Simulation summary

Calculations on a silicon substitutional on iron (SiFe) in FeLa2LiO6 in R-3, No. 148 (1 out of 4) with r2SCAN+rVV10 (remark: not the ground state) yield a calculated largest spacing between adjacent energy levels near the Fermi level of 1.237 eV and a calculated energy gap between occupied and unoccupied states of 0.000 eV.
With PBEsol, we obtain for a zirconium substitutional on tantalum (ZrTa) (next to 3 Ge, 5 Si, 2 Ta and 2 Ti) in Ti6Ta2Si5Ge3 in Pm, No. 6 (1 out of 4) a substitution energy of -0.7 eV.
Calculations on the (100) surface of CaRhSb2 in P4/nmm (8.6 Å film) with r2SCAN+rVV10 (remark: doubtful: it includes the strain energy of another functional's geometry) yield a surface energy σ of 0.8 J/m2.
With PBEsol, we obtain for IrZrScMg(110) surface in F-43m, No. 216 (thickness t = 18.8 Å) a calculated energy gap of 0.0 eV.